Calculated properties

Formula, Space group, System, Functional, Remark, Result
amorphous indium gallium zinc oxide with an atomic ratio of In:Ga:Zn = 1:2:1, -, "H atom (neighbours Ga at 1.56 Å (which has 3 O); nearest O at 2.73 and 2.87 Å) at an O vacancy holding one H (charge 0; as H on metal; the missing O was bonded to 1 In and 2 Ga; nearest metals Ga at 1.8 Å, Ga at 2.3 Å, Ga at 3.1 Å, In at 3.4 Å and Ga at 3.5 Å)", HSE06 on r2SCAN geometries, a learned potential made the glass; this form is never the stable one in HSE06, s-orbital spin population in the atom's PAW sphere 0.003 electrons
amorphous indium gallium zinc oxide with an atomic ratio of In:Ga:Zn = 5:1:3, -, "O atom (bonded to 2 In and 2 Zn; 2.55 Å from the defect) (the higher in coupling of 2 such) at an O vacancy with one H 3.0 Å away (charge -1; as H on metal; the missing O was bonded to 1 Ga and 2 Zn; the metals nearest to the vacant site are Ga at 1.6 Å, Zn at 1.7 Å, Zn at 2.0 Å, Zn at 3.0 Å and Zn at 3.2 Å)", DFT-r2SCAN, "such values missed their lab check; a learned potential made the glass; it may ionize in a larger cell; metals trap two of the electrons, and in HSE06 such forms are almost never as stable as charge +1", oxygen-17 quadrupolar coupling C_Q 2.56 MHz; ηQ 0.53
MgO, -, "N–Na complex (NO–NaMg), q = 0, S = 1, near-C2v point group", DFT-HSE06, -, total spin population on the Mg atoms 0.05 electrons; total spin population on the N atoms 1.58 electrons; total spin population on the Na atoms 0.02 electrons; total spin population on the O atoms 0.34 electrons
bilayer of GaSe-type In2SeTe (Se-In-In-Te from the bottom) in AbbA CaaC stacking, -, "site letters run upward through the stack, cations lowercase and anions uppercase", rev-vdW-DF2, not checked against measurements; sensitive to the choice of valence shells, E − E(AbbA BccB) 6.65 meV per unit cell; d_int (distance between the layers' facing atomic planes) 3.144 Å
amorphous ternary oxide containing indium and zinc in a mole ratio of 1 to 2, -, "H atom (neighbours Zn at 1.68 Å (which has 3 O), Zn at 1.76 Å (3 O), In at 1.97 Å (3 O); nearest O at 2.74 and 2.74 Å) at an O vacancy with two H 4.3 Å away (charge 0; as two H on metals; the missing O was bonded to 4 In; the metals nearest to the vacant site are In at 2.2 Å, In at 2.7 Å, In at 2.7 Å, In at 2.9 Å and Zn at 3.0 Å)", HSE06 on r2SCAN geometries, "such values missed their lab check, which had only other elements; a learned potential made the glass; includes a lasting rearrangement of the glass", nuclear quadrupole coupling constant C_Q of ²H -0.056 MHz; ηQ 0.12
gaseous AlCl2(OSiMe3), -, name: dichloro(trimethylsiloxo)aluminium, binary-encounter-Bethe (BEB) theory on G0W0 levels//ωB97X-D3(BJ), this method missed its lab check, maximum total ionisation cross section by electron impact 23.2 Å²
CoSi2, Fm-3m, Y on the Si site (YSi), DFT-r2SCAN, not checked against measurements, heat of solution of yttrium (references: bulk Y and bulk Si) 2.24 eV
corundum (Al2O3), -, "Cl–Ge complex (ClO–GeAl), charge +1, spin 1/2, about C1 symmetry, nucleus: O with 1 Ge at 1.83 Å and 3 Al at 1.85 to 2.02 Å, 1.83 Å from the atom with the most spin", r2SCAN on HSE06 geometries, "this charge is never the stable one; the sign means little, as η is near 1", ¹⁷O CQ -2.80 MHz
a-Al2O3/a-InGa3Zn2O8 stack, -, O atom (bonded to 1 S at 1.67 Å and 2 Al at 1.93 to 1.99 Å; bonded to the added S; 0.1 Å into the amorphous InGa3Zn2O8 from the interface) at an O vacancy with added S (charge +2; 1.4 Å into the amorphous InGa3Zn2O8 from the interface) in a stack, r2SCAN ΔSCF on HSE06 geometries, atoms' shifts narrowly missed their lab check; one small model of the interface; includes a wider rearrangement of the stack; an unsure alignment; atoms move off their sites, O 1s core-level shift relative to the same atom in the defect-free structure 2.67 eV
amorphous SiO2 with 4.1 OH per nm², -, "band of the Ru-C stretch of CH bonded to two C and Ru (the higher in wavenumber of 2 such; 2 modes per cell) at the reacting site before the step O-H* + O-Ru(EtCp)* → (O)2Ru* + EtCpH (earlier: Ru(EtCp)(dmpd) binds at O-H and loses dmpd as Hdmpd; dmpd = 2,4-dimethylpentadienyl), 1.5 nm² cell", rev-vdW-DF2, "not checked against measurements; one small patch, and a learned potential made the glass; less sure, as it couples to atoms that were held", "integrated IR absorption intensity per cell, polarised along the surface normal 3.1 km/mol"
amorphous indium gallium zinc oxide with an atomic ratio of In:Ga:Zn = 3:2:1, -, "In atom (with a share of the trapped electrons; neighbours O at 2.15, 2.21 and 2.22 Å; nearest metal Ga at 2.69 Å; 3.52 Å from the defect) at interstitial H (charge -1; as a hydroxyl; nearest metals Ga at 2.6 Å, Ga at 2.6 Å, In at 2.6 Å, Ga at 2.6 Å and In at 2.7 Å)", r2SCAN ΔSCF, "not checked against measurements; a learned potential made the glass; it may ionize in a larger cell; metals trap two of the electrons, and in HSE06 such forms are almost never as stable as charge +1; without the cell's charged background, about 0.2 eV higher per unit of positive charge", In 3d core-level shift (CLS) from the mean In binding energy in the pristine film -0.33 eV
Si, -, "Se–H complex (Se_Si–H_i), lowest-energy structure taken separately for each charge", DFT-HSE06, -, "ΔV_rel (q = +1, EF = EV) 9.1 Å³; relaxation volume of the defect with charge +1, electron chemical potential at the CBM 6.3 Å³; gradient of formation energy against tensile biaxial strain, (001) plane, charge +1, p-type limit (EF at VBM) -70 meV/%; rate of change of the formation energy with uniaxial-stress tensile strain along [110], q = +1, Fermi energy at the valence band edge, lowest value over orientations -50 meV/%; max ∂E_form/∂ε for [110] uniaxial stress, tension positive, maximum taken over orientations, charge state q = +1, εF = VBM -15 meV/%"
insertion reaction Pt(CH3)2(CO)2 + SiF2 → Pt(SiF2CH3)(CH3)(CO)2 in the gas phase, -, -, transition-state theory with Eckart tunneling on PBE0-D3(BJ)//ωB97X-D3(BJ), the same calculation in ωB97M-V missed its lab check on rates; may be far slower at low pressure, log10 of the high-pressure-limit rate constant (cm³ molecule⁻¹ s⁻¹) at 100 °C -14.2; log10 of the high-pressure-limit rate constant (cm³ molecule⁻¹ s⁻¹) at 200 °C -14.4; log10 of the high-pressure-limit rate constant (cm³ molecule⁻¹ s⁻¹) at 300 °C -14.5; log10 of the high-pressure-limit rate constant (cm³ molecule⁻¹ s⁻¹) at 400 °C -14.5
β-ZrF4(100) plus one ZrF4 formula unit, -, "reaction Zr* + 4 F* + 4 H2O(g) → Zr(OH)4(g) + 4 HF(g) at the added Zr atom (originally bonded to 6 F), cell area 1.54 nm²", ωB97M-V//r2SCAN+rVV10, r2SCAN+rVV10 missed its lab check on which materials etch, ΔE_overall per atom removed 4.28 eV
Al3Ir, P63/mmc, "free-standing 0.45 nm diameter [0001] nanowire, 8 atoms per repeat, as Al6Ir2, 300 K, current along the wire", PBEsol + non-self-consistent spin-orbit coupling on rescaled r2SCAN geometries, "not checked against measurements; partly reconstructed from the ideal cut; run without spin, though it may be magnetic", Sharvin conductance 2.34 G₀; Sharvin conductance per unit area 1.15 ×10¹⁵ S/m²; (G_bal/A)/(G_bal/A)_bulk 3.03; CRTA conductivity divided by the bulk value at identical τ 3.59
gas-phase dissociative electron attachment e⁻ + Hf(NMe2)3(OAc) → Hf(NMe2)2(OAc)⁻ + NMe2, -, -, PBE0-D3(BJ)//ωB97X-D3(BJ), not checked against measurements, thermodynamic threshold energy at 0 K 3.77 eV
interstitial O in non-crystalline Ga-Zn oxide of metal ratio Ga:Zn = 5:1, -, "at a site where it rests at charge 0 as a peroxide ion, with O bonded to Ga at 1.90 Å, Ga at 2.23 Å, Zn at 2.36 Å, and O bonded to Ga at 1.96 Å, Ga at 2.08 Å, Fermi level at the conduction band minimum, against ½O2", HISS, "a learned potential made the glass; not checked against measurements, and a related check on crystals missed; one site in one model; a lower form exists", formation energy at charge -2 -3.39 eV
"Ru(0001), with a full layer of H in fcc hollows", -, "C atom (bonded to F, and to 3 Ru of the surface) of intact adsorbed CF, coverage 0.99 per nm²", r2SCAN on r2SCAN+rVV10 geometries, "at best metastable, as a reacted form is lower; a bond of the surface opens", ground-state q_Bader(C) 0.28 e; Bader charge of C with the core hole (hole charge included) -0.25 e; Bader electron gain ΔN of the adsorbate in response to core ionization (overestimates the transferred charge) 1.24
zircon-type HfSiO4, -, "P–Si complex (PSi–SiHf), charge 0, spin 1/2, about C1 symmetry, nucleus: Hf with 8 O at 2.11 to 2.26 Å, 6.21 Å from the atom with the most spin", DFT-HSE06, the isotropic part lacks core polarization, smallest-magnitude principal value of the ¹⁷⁷Hf hyperfine tensor 2.17 MHz; hafnium-177 hyperfine interaction tensor eigenvalue with the middle absolute value 2.19 MHz; principal component of A(¹⁷⁷Hf) with the largest absolute value 2.54 MHz
amorphous In-Ga-Zn oxide (In:Ga:Zn = 2:1:3), -, "O atom (bonded to 3 In and 1 Zn; 3.27 Å from the defect) at interstitial H (charge -1; as a hydroxyl; nearest metals Zn at 2.6 Å, Zn at 2.6 Å, In at 2.6 Å, In at 2.8 Å and In at 2.8 Å)", HSE06 on r2SCAN geometries, "such values missed their lab check; a learned potential made the glass; it may ionize in a larger cell; metals trap two of the electrons, and in HSE06 such forms are almost never as stable as charge +1; includes a lasting rearrangement of the glass", oxygen-17 quadrupolar coupling C_Q 3.29 MHz
gaseous HfEtCl3, -, name: trichloro(ethyl)hafnium, G0W0@ωB97X-D3(BJ)//ωB97X-D3(BJ), not checked against measurements, "binding energy of occupied level 1 counted down from the HOMO, degenerate levels counted once 10.1 eV; binding energy of occupied level 2 counted down from the HOMO, degenerate levels counted once 11.9 eV; binding energy of occupied level 3 counted down from the HOMO, degenerate levels counted once 12.2 eV; binding energy of occupied level 4 counted down from the HOMO, degenerate levels counted once 12.6 eV; binding energy of occupied level 5 counted down from the HOMO, degenerate levels counted once 13.0 eV; binding energy of occupied level 6 counted down from the HOMO, degenerate levels counted once 13.3 eV"
zinc-blende GaSb, F-43m, "Si on Sb's site next to a vacancy of Sb, charge +2, Cs symmetry, local vibrational mode: the highest of 3, mainly a stretch of Ga-Si", HSE06 at r2SCAN's lattice, -, "harmonic vibrational frequency (64-site supercell, single k-point) 387 1/cm"
HfZrO4, Pc, "Y–Y complex (YHf–YZr), polar orthorhombic phase, Hf and Zr in alternate (001) planes, charge -1, spin 1/2, about C1 symmetry, nucleus: Y with 7 O at 2.20 to 2.34 Å, part of the defect, 3.9 Å from the atom with the most spin", DFT-HSE06, this charge is never the stable one, ∫(ρ↑ − ρ↓) dV over the atom's Voronoi cell -0.001 electrons
Pd_Ni defect 0.1 Å beneath the Ni/Si-terminated (010) surface of NiSi, -, b < a < c setting, BEEF-vdW on rescaled rev-vdW-DF2 geometries, the same calculation in rev-vdW-DF2 missed its lab check on pure metals, "reaction energy for substituting Pd for Ni, consuming solid Pd and forming ferromagnetic solid Ni -0.31 eV; E_seg (vs. equivalent site 5.0 Å deep, negative when this site is preferred) -0.65 eV"
gaseous CoH(iPr-amd), -, "name: (N,N'-diisopropylacetamidinato)hydridocobalt", ωB97X-D3(BJ), -, zero-point energy 6.813 eV
the gas-phase insertion SiCl(CH3)3 + GeH2 → CH3GeH2SiCl(CH3)CH3, -, -, transition-state theory with Eckart tunneling on CCSD(T)//ωB97X-D3(BJ), "the same calculation in ωB97M-V missed its lab check on rates; may be far slower at low pressure; its basis overbinds saddles with such heavy atoms, so the barrier is probably too low", log10 of the high-pressure-limit rate constant (cm³ molecule⁻¹ s⁻¹) at 100 °C -25.0; log10 of the high-pressure-limit rate constant (cm³ molecule⁻¹ s⁻¹) at 200 °C -22.7; log10 of the high-pressure-limit rate constant (cm³ molecule⁻¹ s⁻¹) at 300 °C -21.2; log10 of the high-pressure-limit rate constant (cm³ molecule⁻¹ s⁻¹) at 400 °C -20.1
hydroxylated β-Ga2O3(010) with 5.8 terminal and 5.8 bridging OH/nm², -, "reaction O-GaMe2* + H2O2 → O-GaMe(OMe)* + H2O (oxidant's insertion; following O-H* + GaMe3 → O-GaMe2* + CH4; the grafted Ga is bonded to one O and one OH of the surface), surface supercell of 1.37 nm²", RPBE//r2SCAN+rVV10, not checked against measurements, activation barrier relative to the adsorbed state 1.04 eV; relative energy of the transition state (zero = separated reactants) 0.88 eV; reverse activation energy from the adsorbed products 4.34 eV
"magnesium and tungsten co-doped tetragonal-phase ZrO2 (P42/nmc), at 3.12% and 3.12% of cation sites, respectively", -, "zero external stress, random alloy modelled by one Zr30MgWO64 SQS", r2SCAN+rVV10, this method missed its lab check, energy referenced to the polar Pca21 structure 15.9 meV per formula unit
RuAl, Pm-3m, "vacancy-assisted Cr migration, occupying the Al lattice site, associated with a missing Al atom", DFT-r2SCAN, not checked against measurements; the vacancy wasn't relaxed in its final electronic state; in the lowest pair an atom of Ru has filled the Al vacancy and left its own site empty, solute–vacancy binding enthalpy at 0 K (positive when the pair is bound) 0.05 eV
amorphous SiC:H dielectric whose H atomic fraction is 42% (represented by Si40C44H60), -, "reaction Si-C + HCl → Si-Cl + H-C of one molecule with one Si-C bond, a single bond of length 1.9 Å selected for low TS energy, target Si bound to 4 C, departing C bound to 4 Si at 84°, 104° and 136° from the bond", r2SCAN on r2SCAN+rVV10 geometries, not checked against measurements; the glass is a bond-switching model, ΔE(free molecule + empty glass → pre-reaction complex) 0.13 eV
amorphous indium gallium zinc oxide with an atomic ratio of In:Ga:Zn = 1:3:2, -, "Zn atom (bonded to 4 O; 3.41 Å from the defect) at interstitial H (charge +1; as a hydroxyl; nearest metals Ga at 2.5 Å, Ga at 2.5 Å, Ga at 3.3 Å, Zn at 3.4 Å and Ga at 3.5 Å)", LAK on r2SCAN geometries, such values missed their lab check; a learned potential made the glass, zinc-67 quadrupolar coupling C_Q 25.7 MHz
reaction Rh(MeCp)(chd)* → Rh(cyclo[C(CH2)CHCHCHCH])(chd)* + H* on Rh(211) precovered with 1.7 (MeCp) per nm², -, "1.78 nm² cell, chd: 1,3-cyclohexadiene", rev-vdW-DF2, this method missed its lab check on clean surfaces' barriers; an adsorbed state may be short-lived; the layer has a lower arrangement that the search missed, barrier height from the adsorbed reactant to the transition state 0.63 eV